PBEsol on HSE06 geometries predicts that a nitrogen–scandium defect pair (N_i–Sc_Al) in wurtzite aluminum nitride (charge +2, spin 1/2, about Cs symmetry, nucleus: Al with 4 N at 1.86 to 1.92 Å, 3.37 Å from the atom with the most spin, mean of 2 alike) has a quadrupole coupling eQVzz/h of ²⁷Al of 4.17 MHz and a net spin on the atom (in its Voronoi cell) of 0.002 electrons.